Q: What does DFT (PBEsol) give for Be2SnZn2Te5 in Imm2, no. 44?
A: The lowest q = 0 optical phonon frequency ν_opt (minus sign if imaginary) is 16.68 cm-1.

Q: What does PET-OMat-S (machine-learned potential) give for WC-type TaC in P-6m2 (+3.38% shear strain between [11-20] and [1-100])?
A: The lowest q = 0 optical phonon frequency ν_opt (minus sign if imaginary) is 411.1 cm-1.

Task: estimate the HSEsol result for EuMg2Au in Cmcm, no. 63.
Answer: lowest q = 0 optical phonon frequency ν_opt (minus sign if imaginary) 50.55 cm-1

Q: What does MACE-MPA-0 (machine-learned potential) give for Ti6WO12 in R-3, no. 148?
A: The lowest q = 0 optical phonon frequency ν_opt (minus sign if imaginary) is 97.82 cm-1.

Task: estimate the DFT (PBEsol) result for TiAu4 in I4/m, no. 87.
Answer: lowest q = 0 optical phonon frequency ν_opt (minus sign if imaginary) 72.37 cm-1

Task: estimate the DFT (PBEsol) result for Ca4AsP11 in P1 (+1% biaxial strain in the (100) plane).
Answer: lowest q = 0 optical phonon frequency ν_opt (minus sign if imaginary) 50.38 cm-1

Q: What does DFT (PBEsol) give for NiPtPd8Bi2 in C2/m, no. 12 (at 6 GPa)?
A: The lowest q = 0 optical phonon frequency ν_opt (minus sign if imaginary) is 77.25 cm-1.

Q: What does r2SCAN+D3(BJ) give for NbSe2Cl2 in C2/m, no. 12?
A: The lowest q = 0 optical phonon frequency ν_opt (minus sign if imaginary) is 72.52 cm-1.

Q: What does hybrid DFT (HSE06) give for In4S2Te3Se in P1, no. 1 (ε_biax = +2% in the (010) plane)?
A: The lowest q = 0 optical phonon frequency ν_opt (minus sign if imaginary) is 35.18 cm-1.

Q: What does MACE-MPA-0 (machine-learned potential) give for Zn5S2Te3 in I-4m2, no. 119?
A: The lowest q = 0 optical phonon frequency ν_opt (minus sign if imaginary) is 39.80 cm-1.

Task: estimate the DFT (r2SCAN) result for CaYIr2Ga in Imm2, no. 44.
Answer: lowest q = 0 optical phonon frequency ν_opt (minus sign if imaginary) 89.07 cm-1

Q: What does DFT (r2SCAN) give for Mg2AgGaTe4 in I-42m, no. 121?
A: The lowest q = 0 optical phonon frequency ν_opt (minus sign if imaginary) is 40.11 cm-1.

Q: What does PET-OMat-S (machine-learned potential) give for Sr2FeO2F2 in I4/mmm, no. 139 (-2.4% strain applied along the [110] axis)?
A: The lowest q = 0 optical phonon frequency ν_opt (minus sign if imaginary) is 109.8 cm-1.

Task: estimate the HSEsol result for CuGePTe in R3m.
Answer: lowest q = 0 optical phonon frequency ν_opt (minus sign if imaginary) 51.76 cm-1

Task: estimate the hybrid DFT (HSE06) result for ZrGa2In in P4/mmm, no. 123.
Answer: lowest q = 0 optical phonon frequency ν_opt (minus sign if imaginary) 116.2 cm-1

Q: What does hybrid DFT (HSE06) give for Sr3BeN2O in P4/mmm?
A: The lowest q = 0 optical phonon frequency ν_opt (minus sign if imaginary) is 81.29 cm-1.

Q: What does PET-OMat-S+D3(BJ) (machine-learned potential) give for Ga2TeS in P-3m1, no. 164?
A: The lowest q = 0 optical phonon frequency ν_opt (minus sign if imaginary) is 20.93 cm-1.

Q: What does DFT (r2SCAN) give for BaSn2S3 in C2/c?
A: The lowest q = 0 optical phonon frequency ν_opt (minus sign if imaginary) is 35.01 cm-1, the average lattice thermal conductivity at room temperature is 1.228 W/(m·K) and the Tr(κL)/3 at room temperature with zero isotopic mass variance is 1.235 W/(m·K).

Q: What does SevenNet-l3i5 (machine-learned potential) give for SrLaZn2Ga2 in P-3m1, no. 164?
A: The lowest q = 0 optical phonon frequency ν_opt (minus sign if imaginary) is 62.41 cm-1.

Task: estimate the BLYP result for NiAs-type CrS in P63/mmc (on the lattice of NbS).
Answer: lowest q = 0 optical phonon frequency ν_opt (minus sign if imaginary) 92.94 cm-1

Task: estimate the DFT (PBEsol) result for Mn3Ge in I4/mmm, no. 139 (ε_biax = -1% in the (100) plane) (remark: not the ground state).
Answer: lowest q = 0 optical phonon frequency ν_opt (minus sign if imaginary) 221.0 cm-1

Q: What does PET-OMat-S+D3(BJ) (machine-learned potential) give for antimony(III) oxide fluoride in Pna2_1, no. 33?
A: The lowest q = 0 optical phonon frequency ν_opt (minus sign if imaginary) is 55.20 cm-1.

Q: What does optB88-vdW give for Ba2AuAs in Fm-3m?
A: The lowest q = 0 optical phonon frequency ν_opt (minus sign if imaginary) is 59.68 cm-1.

Task: estimate the rVV10 result for Sc2CF2 in R-3m.
Answer: lowest q = 0 optical phonon frequency ν_opt (minus sign if imaginary) 166.1 cm-1